Q: What does LDA on r2SCAN+rVV10 geometries give for an isolated TiO2(101) slab of 6 cation layers cleaved from bulk anatase (I41/amd) (2×1 cell, bare, doped with 1 La for Ti and 1 F for O per 39 Å² cell, dopants in the second cation layer) (remark: not checked against measurements)?
A: The solution energy (taking up hexagonal La2O3 and HF and giving off rutile TiO2 and H2O) is 0.693 eV per La and the change on doping in the vacuum-level step (face near the dopants minus far face) is -0.58 eV.

Task: estimate the r2SCAN+rVV10 result for a Pca2_1 ZrO2 (100) slab in vacuum (6 cation layers) (polar axis c, 1×2 cell, bare, doped with 1 Ca for Zr and 1 O vacancy per 51 Å² cell, dopants in the outermost cation layer) (remark: this method missed its lab check; the doped film is only metastable; the doped film is only metastable with the dopants in the middle; includes a rearrangement of a face with the dopants in the middle).
Answer: segregation energy from the film's middle (negative if favorable) -1.237 eV per Ca

Task: estimate the PBEsol on HSE06 geometries result for Bi on Hf's site in HfSiO4 (space group I41/amd) (charge 0, spin 1/2, about D2d symmetry, nucleus: O with 1 Si at 1.62 Å and 2 Hf at 2.09 to 2.29 Å, 4.57 Å from the atom with the most spin, mean of 4 alike).
Answer: isotropic ¹⁷O hyperfine coupling a -5.42 MHz, axial ¹⁷O hyperfine coupling b (A∥ = a + 2b) -3.23 MHz and net spin on the atom (in its Voronoi cell) 0.019 electrons

Task: estimate the r2SCAN+rVV10 on rev-vdW-DF2 geometries result for an ordered monolayer of the carboxylic acid C12H25NO2 (R-COOH → RCOO* + ½ H2, R = 11-aminoundecyl) on clean cobalt (0001) surface (remark: this kind of calculation missed its lab check).
Answer: packing density with the lowest energy per molecule (out of 3.81, 4.76 and 5.44) 4.76 molecules/nm²

Task: estimate the DD-PBE0 on HSE06 geometries result for the phosphorus-vacancy pair (PSi–VSi) in zircon-type ZrSiO4 (charge 0, spin 1/2, about Cs symmetry, nucleus: Si with 4 O at 1.62 to 1.64 Å, 4.32 Å from the atom with the most spin, mean of 2 alike).
Answer: net spin on the atom (in its Voronoi cell) 0.000 electrons

Task: estimate the all-electron r2SCAN ΔSCF on r2SCAN+rVV10 geometries result for a Sn atom (bonded to 4 F) of gaseous tin tetrafluoride (SnF4) (isolated molecule).
Answer: core-level Sn 3d5/2 binding-energy shift (relative to Sn bonded to 4 C in gaseous SnMe4) 4.81 eV

Q: What does LAK on r2SCAN geometries give for an O atom (bonded to 1 In, 1 Ga and 2 Zn; 3.85 Å from the defect) at an O vacancy holding two H (charge +2; as one H on metal and a hydroxyl; the missing O was bonded to 3 Ga; nearest metals Ga at 1.5 Å, Zn at 2.9 Å, Ga at 3.0 Å, Ga at 3.0 Å and Ga at 3.0 Å) in amorphous In-Ga-Zn oxide (In:Ga:Zn = 1:4:1) (remark: such values missed their lab check; a learned potential made the glass; includes a lasting rearrangement of the glass)?
A: The quadrupole coupling C_Q of ¹⁷O is -2.38 MHz.

Task: estimate the DD-PBE0 on HSE06 geometries result for a nitrogen-vacancy complex (NGe–VGe) in Ge (at the measured lattice, charge -2, spin 1/2, about Cs symmetry, nucleus: Ge with 4 Ge at 2.46 to 2.50 Å, 4.44 Å from the atom with the most spin, mean of 2 alike) (remark: probably depends on the cell's size; sensitive to the k-mesh; the isotropic part lacks core polarization).
Answer: isotropic ⁷³Ge hyperfine coupling a -6.87 MHz and axial ⁷³Ge hyperfine coupling b (A∥ = a + 2b) -0.90 MHz

Q: What does HSE06 ΔSCF on r2SCAN geometries give for Sc on Ga's site next to interstitial H in wurtzite GaN (space group P63mc) (charge -1, atom: Sc with 1 H at 1.86 Å and 4 N at 2.08 to 2.14 Å, part of the defect) (remark: such values missed their lab check, which had only other elements)?
A: The core-level Sc 2p binding-energy shift (relative to Sc on Ga's site at charge 0) is -0.80 eV.

Q: What does hybrid DFT (HSE06) give for the hafnium-lithium pair (HfIn–LiZn) in InGaZnO4 (indium gallium zinc oxide) (space group P2/m) (Ga and Zn ordered in rows, charge +1, spin 1/2, on the In site with 6 O at a mean 2.19 Å, about C1 symmetry, nucleus: O with 2 Ga at 1.97 Å and 1 Li at 2.14 Å, with the most spin)?
A: The isotropic ¹⁷O hyperfine coupling a is -52.5 MHz, the axial ¹⁷O hyperfine coupling b (A∥ = a + 2b) is -124 MHz, the quadrupole coupling eQVzz/h of ¹⁷O is -12.4 MHz, the field-gradient asymmetry η is 0.43, the net spin on the atom (in its Voronoi cell) is 0.807 electrons and the net s spin on the atom (in its PAW sphere) is 0.012 electrons.

Q: What does RPBE//rev-vdW-DF2 give for NO/Ir(100) (remark: the same calculation in rev-vdW-DF2 missed its lab check)?
A: The adsorption energy (negative if bound) is -2.00 eV and the formation energy (against NH3(g), H2O(g) and H2(g)) is 2.09 eV.

Task: estimate the DFT (r2SCAN) result for wurtzite ZnO with 16.7% Li and 16.7% Al on the cation sublattice (stress-free, one quasi-random Zn32Li8Al8O48 cell, uniform polarization reversal through the layered hexagonal structure) (remark: the same calculation in r2SCAN+rVV10 missed its lab check; real films switch at far lower fields).
Answer: intrinsic coercive field from the path's steepest slope (forward) 15.9 MV/cm and intrinsic coercive field from the path's steepest slope (backward) 17.7 MV/cm

Task: estimate the HSE06 on r2SCAN geometries result for an In atom (bonded to 5 O; 2.48 Å from the defect) at interstitial H (charge -1; as a hydroxyl; nearest metals In at 2.4 Å, In at 2.5 Å, Zn at 2.6 Å, Zn at 2.8 Å and In at 3.0 Å) in amorphous indium zinc oxide with an atomic In:Zn ratio of 1:3 (remark: such values missed their lab check, which had only other elements; a learned potential made the glass; it may ionize in a larger cell; metals trap two of the electrons, and in HSE06 such forms are almost never as stable as charge +1).
Answer: quadrupole coupling C_Q of ¹¹⁵In 157 MHz

Task: estimate the PBEsol on r2SCAN geometries result for the recoil ejection of F from the surface of bixbyite-structure In2O3(111) carrying 3.4 bridging F per square nanometre after fluorination (kick 50° from the outward normal at a random open azimuth to the F atom, which has 2 F-In bonds to the surface and is outermost, 1.78 nm² cell at 0 K) (remark: not checked against measurements).
Answer: frozen-atom removal energy (to take neutral F far away with every atom frozen) 5.03 eV

Q: What does ωB97M-V/SMD//B3LYP-D4 give for the aqueous etching reaction in which HF acts with H3PO4 to split the Si–N bond of Si(OH)3-NHSiH3 (a model cluster for Si3N4) (3 further explicit waters, etchant at 1 mol/L, its parts already together, associative path) (remark: this method missed its lab check)?
A: The Gibbs energy of the intermediate relative to the separated reactants (adduct, 25 °C) is -19.5 kJ/mol.

Task: estimate the r2SCAN-D4/SMD//B3LYP-D4 result for the aqueous cleavage of the Si-C bond of SiF3-CH2SiH3 (a cluster model of SiC or SiCO) by F⁻ with NH4⁺ (3 further explicit waters, etchant at 1 mol/L, its parts already together, associative path) (remark: this method missed its lab check).
Answer: Gibbs energy barrier at 25 °C (largest rise from the reactants or any minimum reached first, even off the path) 106.9 kJ/mol and log10 of the Eyring rate per bond in s⁻¹ (25 °C, 1 mol/L of preassociated etchant) -5.9

Q: What does DFT (r2SCAN) give for Pt on Si's site next to interstitial F in diamond cubic Si (space group Fd-3m) (net spin 1 μB at charge 0 and 0 μB at charge -1, in a metastable form at charge -1) (remark: one charge would lose its carrier to a band)?
A: The mass-weighted displacement ΔQ between the charge states (0/-1) is 2.00 amu^½ Å and the largest displacement of an atom between the charge states (0/-1) is 0.10 Å.

Q: What does HSE06 (partly with r2SCAN force constants) + T-matrix give for an iron interstitial (Fe_{i}) in 4H-SiC (4H polytype, charge +2) (remark: not checked against measurements; the defect's scattering is probably a little low; a charged defect's resonance can depend on the cell's size)?
A: The lowest resonant phonon-scattering frequency (sharp or broad, from the scattering phase shifts) is 9.9 THz.

Q: What does HSE06 on r2SCAN geometries give for a Zn atom (bonded to 4 O; 3.55 Å from the defect) at an O vacancy holding two H (charge +2; as one H on metal and a hydroxyl; the missing O was bonded to 4 Zn; nearest metals Zn at 1.7 Å, Zn at 2.0 Å, Zn at 2.2 Å, Zn at 2.6 Å and In at 3.1 Å) in amorphous In-Zn oxide (In:Zn = 1:5) (remark: such values missed their lab check; a learned potential made the glass; includes a lasting rearrangement of the glass)?
A: The quadrupole coupling C_Q of ⁶⁷Zn is -55.0 MHz.

Q: What does LAK on r2SCAN geometries give for P-doped InAs (F-43m, 2.8×10²⁰ cm⁻³, 1.56% of As sites substituted) (periodic array of neutral dopants, at the undoped r2SCAN+rVV10 lattice, no spin-orbit coupling) (remark: not checked against measurements)?
A: The dopant scattering potential for electrons (rms matrix element times cell volume, between states 0.45 Å⁻¹ apart and 1.25 eV from the band edge) is 15 eV Å³.

Task: estimate the rev-vdW-DF2 result for the band of the torsion of CH3 bonded to three Mo (mixed with the rock of CH3 bonded to three Mo; one mode per cell) at the reacting site after the step AlMe3 → AlMe2* + Me* on pristine Mo(110) (1.1 nm² cell) (remark: not checked against measurements; the product may have lower forms).
Answer: infrared intensity (per cell, field normal to the surface) 0.0 km/mol

Q: What does PBEsol on HSE06 geometries give for an N vacancy (charge 0; spin moment 1 μB; 3.0 Å into the amorphous Si4O5N2 from the interface; nearest its centre are O at 0.2 Å, Si at 1.6 Å and Si at 1.8 Å) in a stack of Si4O5N2 layer on the (001) surface of silicon (remark: atoms' shifts narrowly missed their lab check; one small model of the interface; atoms move off their sites)?
A: The initial-state O 1s binding-energy shift caused by the defect (one atom 0.2 Å from the defect's centre) is 0.05 eV, the initial-state Si 2p binding-energy shift caused by the defect (one atom 1.6 Å from the defect's centre) is -0.14 eV, the initial-state Si 2p binding-energy shift caused by the defect (one atom 1.8 Å from the defect's centre) is 0.05 eV, the initial-state N 1s binding-energy shift caused by the defect (one atom 2.6 Å from the defect's centre) is 0.21 eV, the initial-state O 1s binding-energy shift caused by the defect (one atom 2.6 Å from the defect's centre) is 0.06 eV and the initial-state O 1s binding-energy shift caused by the defect (one atom 2.7 Å from the defect's centre) is 0.05 eV.

Q: What does DFT (r2SCAN) give for an O atom (neighbours Ga at 1.81 Å (which has 4 O), Ga at 1.85 Å (4 O), In at 2.31 Å (3 O); 3.57 Å from the defect) at an O vacancy holding one H (charge -1; as H on metal; the missing O was bonded to 1 In, 1 Ga and 1 Zn; nearest metals In at 1.6 Å, Zn at 1.9 Å, Ga at 2.1 Å, Ga at 3.1 Å and Ga at 3.3 Å) in a-InGaZnO (In:Ga:Zn = 1:2:1) (remark: such values missed their lab check; a learned potential made the glass; it may ionize in a larger cell; metals trap two of the electrons, and in HSE06 such forms are almost never as stable as charge +1; includes a lasting rearrangement of the glass)?
A: The quadrupole coupling C_Q of ¹⁷O is 4.95 MHz and the field-gradient asymmetry η is 0.62.

Task: estimate the LAK on r2SCAN geometries result for a Zn atom (bonded to 4 O; 3.96 Å from the defect) at an O vacancy holding one H (charge -1; as H on metal; the missing O was bonded to 2 Ga and 1 Zn; nearest metals Ga at 1.4 Å, Zn at 1.8 Å, Ga at 2.2 Å, Ga at 3.1 Å and Ga at 3.2 Å) in amorphous Ga-Zn oxide (Ga:Zn = 2:1) (remark: such values missed their lab check; a learned potential made the glass; metals trap two of the electrons).
Answer: quadrupole coupling C_Q of ⁶⁷Zn 14.6 MHz

Task: estimate the PBEsol on r2SCAN+rVV10 geometries result for (0001)-oriented wurtzite Al0.67Sc0.33N between short-circuited titanium-terminated TiN(111) electrodes (8 cation planes thick, ordered alloy with zigzag chains of the rarer cation, rock-salt TiN strained to fit the film, abrupt single-domain model, with Nb in place of the metal of the electrode's first plane at its top interface, polarized away from the top interface) (remark: the same calculation in HSE06 missed its lab check; the electrode is strained by up to 5.6%).
Answer: electron barrier (interface that the polarization points away from) 0.54 eV, electron barrier (interface that the polarization points toward) 1.48 eV, hole barrier (interface that the polarization points away from) 2.37 eV and hole barrier (interface that the polarization points toward) 1.42 eV

Q: What does r2SCAN+rVV10 on rescaled rev-vdW-DF2 geometries give for phosphorus outdiffusion at the ruthenium (10-11) surface (1.5 P atoms/nm², from its most stable site 2.15 to 4.3 Å deep to that on the surface) (remark: not checked against measurements; metastable, as a structure with a displaced host atom lies over 1 eV lower; the saddle leads to a state with a displaced host atom; not the effective barrier, as the route passes a lower minimum that would trap the atom)?
A: The energy of the saddle point relative to the starting site (without zero-point energy) is 0.09 eV.

Task: estimate the harmonic transition-state theory on rev-vdW-DF2 result for the dissociation of adsorbed CH3C(CH2)O into adsorbed CH3C(CH)O and H on Pt(111) (remark: this method missed its lab check on barriers).
Answer: log10 of the forward rate constant in s⁻¹ (200 °C) 8.1, log10 of the forward rate constant in s⁻¹ (300 °C) 9.0, log10 of the forward rate constant in s⁻¹ (400 °C) 9.6 and log10 of the backward rate constant in s⁻¹ (300 °C, per site at unit coverages) 6.6

Q: What does HSE06 on r2SCAN geometries give for an O atom (bonded to 3 Ga; 3.00 Å from the defect) at interstitial H (charge +1; as a hydroxyl; nearest metals Ga at 2.4 Å, Ga at 2.4 Å, Ga at 2.8 Å, Ga at 3.0 Å and Ga at 3.1 Å) in amorphous gallium zinc oxide with an atomic Ga:Zn ratio of 5:1 (remark: such values missed their lab check; a learned potential made the glass)?
A: The quadrupole coupling C_Q of ¹⁷O is 4.22 MHz.

Task: estimate the PBEsol ΔSCF on r2SCAN+rVV10 geometries result for a surface Hf atom (bonded to 4 O and 2 F, and to O of the adsorbate; 1.1 Å below the adsorbate-free surface's top heavy atom) beside intact adsorbed O3 on fluorinated m-HfO2(001) with 7.6 bridging F/nm² (coverage 0.95 per nm²) (remark: its lab check passed, but had no case like this; one of several forms of this termination; the surface is metastable, as it has a lower form; its calibration, in a metal, may not carry over; less sure for a transition metal in a compound).
Answer: core-level Hf 4f7/2 binding energy (from the vacuum level of the adsorbate-free surface, calibrated to one measured line) 22.31 eV

Task: estimate the HSE06 on r2SCAN+rVV10 geometries result for polar orthorhombic (Pca21) HfO2 with Ce on 6.25% of the cation sites ((001) film at +1% biaxial strain, one quasi-random Hf30Ce2O64 cell, uniform polarization reversal with the polar and spacer layers swapping roles) (remark: not checked against measurements; probably an upper bound).
Answer: switching barrier 71.1 meV per formula unit

Q: What does r2SCAN+rVV10 give for the band of the wag of CH2 bonded to two C (mixed with the twist of CH2 bonded to two C; C-C stretch of CH2 bonded to two C; the lower in wavenumber of 2 such; one mode per cell) at the reacting site after the step Ru(chd)(CO)3 → Ru(chd)(CO)2* + CO (chd = 1,3-cyclohexadiene) on low-cristobalite SiO2(101) (single-silanol coverage: 4.9 nm⁻²) (1.6 nm² cell) (remark: the product may have lower forms)?
A: The share of the named motion in the band is 32 %.

Q: What does HSE06-D3(BJ)//r2SCAN+rVV10 give for the etch step (*N)3Si(NH2) + HCl(g) → (*N)3SiCl + NH3(g) (HCl replacing NH2) on amorphous Si3N4 with 4.3 NH2 and 4.3 NH per nm² (at the Si that starts bonded to N at 1.73, N at 1.73, N at 1.79 and N at 1.79 Å, whose 1.73 Å bond breaks, 1.16 nm² cell) (remark: r2SCAN+rVV10 missed its lab check on barriers; a higher saddle may lie on the way; a proton is already shared or passed in the adsorbed state; its edge-sharing tetrahedra may be unusually reactive; one patch of a glass that a learned potential made; one site of one small amorphous model; the saddle covers only a later part of the step; the surface is metastable, as it has a lower form)?
A: The activation barrier (from the adsorbed state) is 1.23 eV.